## TiFeCo₂Al₂ in P-3m1
DFT-r2SCAN results
heat of formation: -0.46 eV/atom

## ZnFe₂Cr₃O₈ in R-3m
DFT-r2SCAN results
heat of formation: -2.04 eV/atom

## CuZn₂AlPo₄ in I-42m
r²SCAN+rVV10 results
heat of formation: -0.19 eV/atom

## ScCo₄B₄ in P4₂/nmc
DFT-PBE results
heat of formation: -0.52 eV/atom

## ZnVP2O7 in P21/c
r²SCAN+U results
heat of formation: -2.38 eV/atom

## Cl₂O in I4₁/amd
r²SCAN+D4 results
heat of formation: 0.16 eV/atom

## LiFeS₂ in P1
DFT-r2SCAN results
heat of formation: -0.91 eV/atom

## Ca2LaLuO5 in R3m
DFT-r2SCAN results
heat of formation: -3.41 eV/atom

## MoB₃P₅ in P6₃mc, ISPIN = 1
DFT-r2SCAN results
heat of formation: -0.47 eV/atom

## CaHfN₂ in R-3m
DFT-r2SCAN results
heat of formation: -1.82 eV/atom

## AuSi₂P₃ in Imm2
DFT-r2SCAN results
heat of formation: -0.18 eV/atom

## CaPd₄Cd₃ in I4/mmm
DFT-r2SCAN results
heat of formation: -0.52 eV/atom

## CaLa2TaSb5 in Cmcm
DFT-r2SCAN results
heat of formation: -0.93 eV/atom

## GeP2 in P-421m
DFT-r2SCAN results
heat of formation: -0.01 eV/atom

## Ti₂MnFeCo₄ in P4/mmm, ISPIN = 1
DFT-r2SCAN results
heat of formation: 0.13 eV/atom

## Sr₆Lu₁₇AgO₃₂ in P1
DFT-HSE06 results
heat of formation: -3.36 eV/atom

## Cs2HgMnCl6 in Fm-3m
r²SCAN+U results
heat of formation: -1.68 eV/atom

## Fr₂PdBr₄ in P4₂/mnm
r²SCAN+rVV10 results
heat of formation: -1.32 eV/atom

## ZrSnF₆ in Cmme
r²SCAN+rVV10 results
heat of formation: -3.47 eV/atom

## MgAlPTe in P3m1
DFT-r2SCAN results
heat of formation: -0.71 eV/atom

## RbCaPt₄ in Cmmm
DFT-r2SCAN results
heat of formation: -0.51 eV/atom

## SrMgSn in P6₃mc
optB86b-vdW results
heat of formation: -0.58 eV/atom

## Ta₂WMo₃P₂ in C2
DFT-PBEsol results
heat of formation: -0.50 eV/atom

## Tl₂BeCl₄ in I-42m
r²SCAN+rVV10 results
heat of formation: -1.41 eV/atom